Computed values

Zr2V3Mn [R-3m] was studied in r2SCAN + spin-orbit coupling, where its orbital magnetic moment of manganese with spins along c equals -0.007 Bohr magnetons, its V orbital moment for magnetization along the a axis equals -0.026 Bohr magnetons and its Mn orbital moment for magnetization along the a axis equals 0.005 Bohr magnetons.
A vacancy on the oxygen sublattice (V_{O}) in WO3 [P21/c] (Wyckoff site 4e at 0.25, 0.18, 0.49, growth conditions giving the lowest defect formation energy) was studied in r2SCAN with HSE06 band edges (remark: further charges may be stable), where its formation energy with the Fermi level at midgap equals -1.00 eV.
the LaRh(111) [Cmcm]/germanium telluride (11-20) [R3m] interface was studied in r2SCAN+rVV10 with HSE06 band edges (remark: this method failed a lab check: a barrier's change between two metals on one substrate), where its p-type SBH equals -0.09 eV.
Ca6Al2Sn [Immm] was studied in DFT (r2SCAN), where its unscreened plasma frequency equals 1.96 eV, its RMS Fermi velocity equals 3.27 ×10⁵ m/s, its product of electrical resistivity ρ and carrier mean free path λ equals 52.3 ×10⁻¹⁶ Ω m², its lowest Drude plasma frequency equals 0.98 eV, its plasma frequency along the direction where it is highest equals 2.83 eV and its resistivity × MFP along the best axis equals 35.0 ×10⁻¹⁶ Ω m².
CoNi4Pd3 [I4/mmm] was studied in r2SCAN + spin-orbit coupling, where its anisotropy constant K equals -0.23 MJ/m³ and its MCA energy equals -0.029 meV per magnetic atom.
AgAuSe4 [P2/c] was studied in DFT (r2SCAN), where its electric field gradient V_zz at Au equals 24.3 ×10²¹ V/m², its EFG asymmetry (Au) equals 0.23, its abs(C_Q) for Au equals 322 MHz and its highest zero-field quadrupole resonance frequency of the Au nuclei equals 162 MHz.
In4Sb2S9 [P-3c1] was studied in r2SCAN + spin-orbit coupling (remark: The undoped crystal's own electrons and holes change the coefficient by 10 μV/K or more up to 10¹⁸ per cm³ at 900 K, and the second set's often at heavier doping and lower temperature too. Those values hang on the gap, and on giving electrons and holes the same relaxation time. r2SCAN usually makes a gap too narrow. HSE06 gives these bands a gap of 1.43 eV), where its relaxation-time-normalized electrical conductivity of the undoped crystal parallel to the a axis at 600 K equals 0.00033 ×10¹⁸ per Ω m s, its relaxation-time-normalized electrical conductivity of the undoped crystal parallel to the a axis at 900 K equals 0.019 ×10¹⁸ per Ω m s, its intrinsic σ/τ along c at 600 K equals 0.00057 ×10¹⁸ per Ω m s and its intrinsic σ/τ along c at 900 K equals 0.031 ×10¹⁸ per Ω m s.
Within HSE06 + spin-orbit coupling, AgV3O8 [P21/m] is found to have an equilibrium electron-hole pair density of the undoped crystal at 900 K of 4.3e+15 cm^-3.
Within DFT (r2SCAN), Zn2SnGeN4 [Pmn21] is found to have an upper limit on the intrinsic ferroelectric switching field E_sw of 43.4 MV/cm.
Within DFT (r2SCAN), RbOsTeO6 [P312] is found to have an electric field gradient V_zz at Os of 8.73 ×10²¹ V/m² and an EFG asymmetry (Os) of 0.13.
Cu2Ga2Se3S [C2] was studied in DFT (r2SCAN), where its Cu a-axis RMS displacement at 298 K equals 0.124 angstrom, its r.m.s. amplitude of vibration of copper parallel to the b axis at 298 K equals 0.122 angstrom, its r.m.s. amplitude of thermal vibration of Cu along the c-axis at T = 298 K equals 0.125 angstrom, its Ga a-axis RMS displacement at 298 K equals 0.094 angstrom, its r.m.s. amplitude of vibration of gallium parallel to the b axis at 298 K equals 0.097 angstrom and its r.m.s. amplitude of thermal vibration of Ga along the c-axis at T = 298 K equals 0.096 angstrom.
CrMnRuGe [I-4m2] was studied in DFT (r2SCAN), where its unscreened plasma frequency equals 3.29 eV, its RMS Fermi velocity equals 3.85 ×10⁵ m/s, its product of electrical resistivity ρ and carrier mean free path λ equals 19.1 ×10⁻¹⁶ Ω m², its lowest Drude plasma frequency equals 2.96 eV, its plasma frequency along the direction where it is highest equals 3.87 eV and its resistivity × MFP along the best axis equals 15.5 ×10⁻¹⁶ Ω m².
Within r2SCAN + spin-orbit coupling, holes in Pb5I2F8 [R3m] is found to have a Seebeck coefficient α for a doping density of 1e+18/cm³ at 300 K of 487 uV/K, a Seebeck coefficient α for a doping density of 1e+19/cm³ at 300 K of 289 uV/K, a Seebeck coefficient α for a doping density of 1e+20/cm³ at 300 K of 99 uV/K and a Seebeck coefficient α for a doping density of 1e+21/cm³ at 300 K of 50 uV/K.
YCl [R-3m] was studied in r2SCAN+rVV10, where its energy above the convex hull equals 40 meV/atom, its cohesive energy E_c equals 4.65 eV per atom and its mass density equals 3.76 g/cm³.
Within DFT (r2SCAN), La2Cu2Au [C2/m] is found to have an electric field gradient V_zz at Au of 30.7 ×10²¹ V/m², an EFG asymmetry (Au) of 0.20, an abs(C_Q) for Au of 406 MHz and a highest zero-field quadrupole resonance frequency of the Au nuclei of 204 MHz.
Within DFT (r2SCAN), Ba7Bi(BO3)6 [R-3] is found to have a magnetic moment per atom of 0.00 μ_B/atom.
Ti6PtGa5 [Immm] was studied in DFT (r2SCAN), where its electric field gradient V_zz at Pt equals -24.5 ×10²¹ V/m² and its EFG asymmetry (Pt) equals 0.17.
Substitutional nickel on the tantalum site (Ni_{Ta}) in Ba3CdTa2O9 [P-3m1] was studied in r2SCAN with HSE06 band edges, where its trap level E_t − E_v (2+/+) equals 0.14 eV.
Within r2SCAN + spin-orbit coupling, Hf2Fe2Al [Cmmm] is found to have an anisotropy constant K of 3.03 MJ/m³, a MCA energy of 0.78 meV per magnetic atom, an anisotropy field of 17 T, a hardness parameter κ of 4.27 and a theoretical (BH)_max of 42 kJ/m³.
HfZr2Fe3 [P4/mmm] was studied in r2SCAN + spin-orbit coupling, where its orbital magnetic moment of zirconium with spins along c equals -0.004 Bohr magnetons.
A neutral vacancy on the silicon sublattice (V_{Si}) in Cu5Si2S7 [Cc] (4a site (0.14, 0.17, 0.71), Si-rich conditions) was studied in DFT (r2SCAN) (remark: ends as Cu on Si's site beside a vacancy of Cu), where its E_f equals 2.88 eV.
Within DFT (r2SCAN), a neutral vacancy on the samarium sublattice (V_{Sm}) in SmMgPt [P-62m] (μ_Sm at the Sm-rich limit) (remark: ends as Mg on Sm's site beside a vacancy of Mg) is found to have a change in net magnetisation with 4f moments omitted of 0.0 Bohr magnetons.
The niobium self-interstitial (Nb_{i}) in fergusonite YNbO4 was studied in r2SCAN with HSE06 band edges, where its trap level E_t − E_v (2+/+) equals 3.53 eV, its trap depth E_c − E_t (2+/+) equals 1.71 eV, its trap level E_t − E_v (+/0) equals 3.77 eV, its donor ionization energy (+/0) equals 1.47 eV, its acceptor ionization energy (0/−) equals 4.39 eV and its trap depth E_c − E_t (0/−) equals 0.84 eV.
CsHgSiTe3 [C2/m] was studied in r2SCAN+rVV10, where its abs(C_Q) for Hg equals 427 MHz and its highest zero-field quadrupole resonance frequency of the Hg nuclei equals 215 MHz.
CaMg2Sb2(10-11) [P-3m1] with a silica(101) [I-42d] overlayer was studied in r2SCAN+rVV10, where its W_sep equals 0.51 J/m² and its interface dipole potential step ΔV equals 0.80 eV.
The fluorine-hafnium pair (F_{O}–Hf_{Al}) in rhombohedral LaAlO3 was studied in hybrid DFT (HSE06), where its pair binding energy (positive = bound) for n-type limit, E_F = E_c equals -0.43 eV and its pair binding energy (positive = bound) for neutral pair from neutral constituents equals -0.43 eV.
The 197Au nuclear gamma resonance (NGR) spectrum of Ba5Au2O2 [C2/m] was studied in r2SCAN+rVV10, where its Au quadrupole splitting equals 1.53 mm/s, its electric field gradient V_zz at Au equals 13.2 ×10²¹ V/m² and its EFG asymmetry (Au) equals 0.77.
Li2Pt [P6/mmm] was studied in DFT (r2SCAN), where its electric field gradient V_zz at Pt equals -29.4 ×10²¹ V/m² and its EFG asymmetry (Pt) equals 0.00.
Within HSE06 + spin-orbit coupling, valence-band holes in Bi2Ge3Te6 [R3m] is found to have a peak relaxation-time-normalized power factor at 300 K of 5.6 ×10¹⁰ W/(m K² s), a peak relaxation-time-normalized power factor at 600 K of 5.2 ×10¹⁰ W/(m K² s) and a peak relaxation-time-normalized power factor at 900 K of 5.4 ×10¹⁰ W/(m K² s).
Within r2SCAN shifted to the HSE06 gap, Na3RhTi2S6 [C2/m] is found to have an α_dir(589 nm) of 9.3 per μm.
silica(001) [P41212] with a Ti3B4(001) [Immm] overlayer was studied in r2SCAN+rVV10 (remark: this method failed a lab check: work of separation), where its W_sep equals 1.27 J/m².
P3221 SiO2(01-11) on F-43m CdS(110) was studied in r2SCAN+rVV10, where its W_sep equals 0.44 J/m².